hexagonal YCuSi [P-62m]
functional: PBEsol
formation energy from the elements: -0.66 eV/atom

rhombohedral In2Ga5As7 [R3m]
functional: PET-OMAD-S (machine-learned potential)
formation energy from the elements: -0.26 eV/atom